compound & symmetry & theory & calculated bandgap [eV] & expt. \\
\hline
merenskyite (PdTe$_2$) & - & sX-LDA & 0.0 & band gap = 0 eV (C6, a metal, no gap) \\
InBi$_2$AsTa$_4$O$_{16}$ & P1, #1 & HSE06 hybrid DFT & 4.0 & - \\
MgGeAsP & I212121 & GGA-PBEsol & 1.2 & - \\
Zn$_4$SnS$_5$ & I4/mmm, #139 & HSE06 hybrid DFT & 0.0 & - \\